We ran PBEsol on InN4Sc2Y in Pmm2, no. 25 and found that its min. optical phonon freq. at Γ (imag. as negative) is 103.2 cm⁻¹.